Computed values

ordered WSe₀.₇₅Te₁.₂₅ (space group P3m1) by r2SCAN+rVV10 => mh* (harmonic average over directions) 1.521 mₑ
B6O (space group R-3m), -4.5% uniaxial strain along [0001] by DFT (r2SCAN) => mh* (harmonic average over directions) 0.470 mₑ, energy relative to the unstrained structure 23.68 meV per atom, uniaxial stress (+ tensile, − compressive) -23.20 GPa
GeZr₂O₆ (space group C222) by DFT (LDA) (remark: doubtful) => mh* (harmonic average over directions) 3.087 mₑ
B1 LiCl, at 6 gigapascals by PW91 (remark: doubtful) => mh* (harmonic average over directions) 1.048 mₑ
ordered Ba₀.₅Sr₀.₅As₂O₆ (space group P2/m) by DFT-PBE => mh* (harmonic average over directions) 3.040 mₑ
MgPb₄S₃Se₂ (space group Cm), shear strain of +3% between the [001] and [010] directions by DFT (r2SCAN) => mh* (harmonic average over directions) 0.232 mₑ, energy relative to the unstrained structure 2.792 meV per atom, shear stress component 1.127 GPa
Pb₉TiO₁₁ (space group P4), ε_biax = -1.5% in the (001) plane by DFT (LDA) => mh* (harmonic average over directions) 1.602 mₑ
La₄Hf₃O₁₂ (space group R3̄), same cell size and shape as La₄Ti₃O₁₂ by DFT-PBE => mh* (harmonic average over directions) 2.271 mₑ
LuScSi₂O₇ (space group C2), (001) plane strained biaxially by +3%, remaining dimensions unchanged by vdW-DF-cx (remark: doubtful) => mh* (harmonic average over directions) 2.181 mₑ
MgO, ε_biax = +1% in the (001) plane by DFT (r2SCAN) => mh* (harmonic average over directions) 0.897 mₑ, energy relative to the unstrained structure 1.791 meV per atom, direction-averaged in-plane stress σip (positive for tension) 3.360 GPa
PbSnSSe (space group Pm), (001) plane strained biaxially by -3%, remaining dimensions unchanged by GLLB-SC => mh* (harmonic average over directions) 0.483 mₑ
polar orthorhombic HfO₂ (space group Pca2₁) by DFT (r2SCAN) => mh* (harmonic average over directions) 1.897 mₑ